Simulation summary

According to r²SCAN+rVV10 with HSE06 band edges, a F substitutional on Te in Rb$_{2}$TbScTe$_{4}$ (space group #10) (Wyckoff position 2m at (0.24, 0, 0.7), chemical-potential limit giving the lowest defect formation energy) has a formation energy with Fermi level at valence band top (charge +1) of -0.29 eV and a formation energy with Fermi level at valence band top (charge 0) of 1.37 eV.